First-principles data

Q: What does r²SCAN+rVV10 give for Tl2AgPbBr6 [P21/c]?
A: The nearest-neighbour Ag–Br distance is 2.72 angstrom, the nearest-neighbour Pb–Br distance is 2.89 angstrom and the nearest-neighbour Tl–Br distance is 3.31 angstrom.

Task: estimate the r2SCAN result for Ti3Pd4As4 (titanium palladium arsenide) [Pm, no. 6].
Answer: nearest-neighbour Pd–As distance 2.43 angstrom and nearest-neighbour Ti–As distance 2.54 angstrom